Computed values

Task: estimate the r2SCAN meta-GGA result for MoRu (space group C2/m).
Answer: ε′(633 nm) -3.8 and imaginary relative permittivity (2nk) at 633 nm 42

Task: estimate the r2SCAN meta-GGA result for CrTiN2 (space group R-3m).
Answer: ε′(633 nm) 0.76 and imaginary relative permittivity (2nk) at 633 nm 9.4

Task: estimate the r2SCAN+rVV10 result for PtGeTe4 (space group C2/m).
Answer: ε′(633 nm) -7.0 and imaginary relative permittivity (2nk) at 633 nm 29

Q: What does r2SCAN meta-GGA give for Bi2NiY (space group P4/nmm)?
A: The ε′(633 nm) is 2.2 and the imaginary relative permittivity (2nk) at 633 nm is 13.

Task: estimate the r2SCAN meta-GGA result for Ir2SnGe (space group Pmmn).
Answer: ε′(633 nm) -3.3 and imaginary relative permittivity (2nk) at 633 nm 18

Q: What does r2SCAN meta-GGA give for WZnZr2 (space group P4/mmm)?
A: The ε′(633 nm) is 4.4 and the imaginary relative permittivity (2nk) at 633 nm is 16.

Task: estimate the r2SCAN meta-GGA result for NiZnSn (space group F-43m).
Answer: ε′(633 nm) -4.3 and imaginary relative permittivity (2nk) at 633 nm 9.7

Q: What does r2SCAN meta-GGA give for AcAl5Rh2 (space group Immm)?
A: The ε′(633 nm) is -4.1 and the imaginary relative permittivity (2nk) at 633 nm is 13.